First-principles data

| Formula | Space group | Case | Functional | Migration barrier for Cl by vacancies along the easiest path, by HSE06 [eV] |
|---|---|---|---|---|
| Cs4MgCl6 | R-3c | - | a search for hops corrected in HSE06 (with a learned potential, which alone relaxed some or all structures) | 0.314 |
| Cs2LiTbCl6 | Fm-3m | ion: Cl, by: vacancy, directions: 1 | a search for hops corrected in HSE06 (with a learned potential, which alone relaxed some or all structures) | 0.72 |